First-principles data

r²SCAN+rVV10 on rev-vdW-DF2 geometries predicts that an ordered monolayer of the carboxylic acid C7H6O2 (R-COOH → RCOO* + ½ H2, R = phenyl) on bare Cu(110) (remark: not checked against measurements; a thicker slab binds a little more weakly; a small difference, which magnifies errors) has a reaction energy per added molecule (on going from 3.19 to 3.72 per nm², negative if favourable) of -1.4 eV and a reaction energy per added molecule (on going from 3.72 to 4.46 per nm², negative if favourable) of -2.1 eV.
optB88-vdW on rev-vdW-DF2 geometries gives an ordered monolayer of the carboxylic acid C11H5F17O2 (R-COOH → RCOO* + ½ H2, R = 1H,1H,2H,2H-perfluorodecyl) on unpassivated θ-TaN(0001), Ta-terminated (remark: not checked against measurements; the uncoated surface has a lower, rebuilt form; a small difference, which magnifies errors; at one density or more, a carboxylate has bent over, and binds through its carbon too) a reaction energy per added molecule (on going from 2.69 to 3.36 per nm², negative if favourable) of -5.1 eV and a reaction energy per added molecule (on going from 3.36 to 3.84 per nm², negative if favourable) of -1.7 eV.